At the DFT-LDA level, ordered Hg0.25Mg0.75Te0.75Se0.25 (Pm) shows a computed electronic band gap of 0.8 eV. At the DD-r²SCANH level, HfMgO3 (Cmcm) shows a computed electronic band gap of 6.2 eV. According to SCAN+rVV10, Nb2TaS6H3 (Cm) has a computed electronic band gap of 2.0 eV. According to optB86b-vdW, Zn5OSe4 (I-4m2) has a computed electronic band gap of 0.8 eV.